Computed values

According to r²SCAN+SOC, La$_{2}$Y$_{3}$LiS$_{8}$ (P1) has a CBM effective mass of 0.75 m0.
According to MVS, Ba$_{3}$Cu$_{2}$Cd$_{2}$As$_{4}$ (P$\bar{3}$m1) has a CBM effective mass of 0.54 m0.
According to LDA (VWN), half-Heusler HfPtGe (F$\bar{4}$3m) has a CBM effective mass of 0.26 m0.
At the HLE17 level, Rb2Cu2HfS4 (C222) shows a CBM effective mass of 1.74 m0.
At the DFT (LDA) level, Rb2LiAlF6 (P-3m1) shows a CBM effective mass of 0.53 m0.
At the DFT-HSE06 level, SbInSe$_{2}$ (Cm) (remark: doubtful) shows a CBM effective mass of 0.24 m0.
According to BEEF-vdW, PbCd$_{2}$ZnSe$_{4}$ (Pm) has a CBM effective mass of 0.24 m0.
According to DFT-PBEsol, WSnS$_{2}$Te$_{2}$ (C2) has a CBM effective mass of 0.75 m0.
According to DFT-r2SCAN, RbBa2SbO (P4/mmm) has a CBM effective mass of 0.18 m0.
According to DFT-PBEsol, RbAsTe$_{2}$ (R3m) has a CBM effective mass of 0.11 m0.
At the HISS level, CaInAlCl$_{6}$ (P312) shows a CBM effective mass of 0.88 m0.
According to DFT-HSE06, Ag$_{3}$AsS$_{4}$ (I$\bar{4}$2m) has a CBM effective mass of 0.20 m0.
At the DFT-PBEsol level, SrAg$_{2}$SiSTe$_{3}$ (Cm) (remark: doubtful: two programs disagree under PBEsol) shows a CBM effective mass of 0.16 m0.
At the r²SCAN+D3(BJ) level, Hg2Br3I (Cm) shows a CBM effective mass of 0.41 m0.
At the DFT-r2SCAN level, InGa$_{4}$AlNP$_{5}$ (Cm) shows a CBM effective mass of 0.11 m0.
According to DFT-PBEsol, CsRbBr$_{2}$F$_{2}$ (I4mm) has a CBM effective mass of 1.13 m0.
At the DFT-r2SCAN level, CsCaH$_{2}$F (P4/mmm) shows a CBM effective mass of 0.46 m0.
At the DFT-PBEsol level, Li2CdI4 (C2/m) shows a CBM effective mass of 0.30 m0.
At the rVV10 level, GaB$_{2}$P$_{3}$ (Imm2) shows a CBM effective mass of 0.34 m0.
According to mTASK, RaSe$_{2}$ (C2/c) has a CBM effective mass of 0.32 m0.
According to GLLB-SC, CdZn2STeSe (C2) has a CBM effective mass of 0.12 m0.
According to DFT (LDA), HfSn$_{2}$GeO$_{8}$ (Cmm2) has a CBM effective mass of 0.28 m0.
At the DFT-PBEsol level, LiAgAl2S4 (I-4) shows a CBM effective mass of 0.27 m0.
At the N12 level, Cu$_{3}$AuI$_{4}$ (P$\bar{4}$3m) shows a CBM effective mass of 0.14 m0.